Task: estimate the transition-state theory on optB88-vdW//r2SCAN+rVV10 result for the reaction HfCp(NMe2)3 → C11H22HfN3* + H* (by C-H scission; HfCp(NMe2)3 = (cyclopentadienyl)tris(dimethylamido)hafnium) at a full inhibitor layer of methanethiol (bound by MeSH → CH3S* + ½ H2; 8.1 per nm²), less one molecule per cell, on bare W(110) (1.48 nm² cell, gas at 10 Pa) (remark: not checked against measurements; a product has no bond to the surface, and might desorb; an unconfirmed saddle; the reference layer relaxed to a lower form; with estimated vibrations).
Answer: common logarithm of the rate coefficient for the reverse process (per second) at 250 °C 1.9